{"formula": "La5CoSi2", "sg": "Pbam, #55", "xc": "r²SCAN", "average Bader charge of La [e]": 1.10, "average Bader charge of Co [e]": -1.69, "average Bader charge of Si [e]": -1.90}